First-principles data

crystal & symmetry & system & functional & result \\
\hline
GaInAsSb & R3m & +4.5% uniaxial strain along [0001], other dimensions held & SevenNet-0 (machine-learned potential) & E(ε) − E(0) 13.03 meV/atom; σ (uniaxial, tension positive) 2.984 GPa \\
Ga$_{2}$AlPAs$_{2}$ & Imm2, No. 44 & - & HSE06@PBE & computed smallest direct gap 1.734 eV \\